Computed values

* tetragonal ordered AlAs0.5P0.5 (I-42d), electron carriers: HSE06 + SOC Seebeck coefficient at 600 K and a carrier concentration of 1e+18 cm⁻³ -546 uV/K, Seebeck coefficient at 600 K and a carrier concentration of 1e+19 cm⁻³ -349 uV/K, Seebeck coefficient at 600 K and a carrier concentration of 1e+20 cm⁻³ -166 uV/K, Seebeck coefficient at 600 K and a carrier concentration of 1e+21 cm⁻³ -49 uV/K